Calculated properties

Formula	Symmetry	Case	Functional	Remark	Highest optical phonon frequency at Γ [cm^-1]
WHfNbO6	P1	on the lattice of WHfTiO6	MACE-MPA-0 (machine-learned potential)	without LO-TO splitting	754
trigonal Ga$_7$InSe$_6$S$_2$	No. 156	+2% uniaxial strain along [11-20], other dimensions held	rVV10	without LO-TO splitting	296
hexagonal TaNaO$_2$	No. 194	-	r2SCAN+D3(BJ)	without LO-TO splitting	684
orthorhombic GaInLi$_2$Ag$_4$	No. 65	on the lattice of Ag4Zn2InGa	GGA-PBEsol	without LO-TO splitting	354
ZnHg5Se2Te4	Cm	at 2 GPa	r²SCAN	without LO-TO splitting	182
monoclinic PbBrI	No. 11	-1% biaxial strain in the (100) plane	rVV10	without LO-TO splitting	120
hexagonal ZrMgSe$_2$	No. 194	-	SevenNet-l3i5 (machine-learned potential)	without LO-TO splitting	255
monoclinic AgHTe	No. 11	-	r²SCAN	without LO-TO splitting	1828
orthorhombic PbZr$_3$	No. 63	-	r²SCAN	without LO-TO splitting	197
orthorhombic Cs$_2$GeP$_2$	No. 72	-	r²SCAN	without LO-TO splitting	357
NbRuIrCo	Pmmm	-	HSE	without LO-TO splitting	228
monoclinic SnPbTeSe	No. 11	-	PET-OMat-S (machine-learned potential)	without LO-TO splitting	119
monoclinic BiLaO$_2$Se	No. 11	+3% uniaxial strain along [001]	GGA-PBEsol	without LO-TO splitting	430
tetragonal CaCu$_2$GeTe$_4$	No. 121	-2.4% biaxial strain in the (100) plane	r²SCAN	without LO-TO splitting	229
monoclinic Au$_4$MnTi	No. 12	-	GGA-PBEsol	without LO-TO splitting	232
monoclinic Sn$_2$SiGe$_5$	No. 8	+2% biaxial strain in the (001) plane	r²SCAN	without LO-TO splitting	364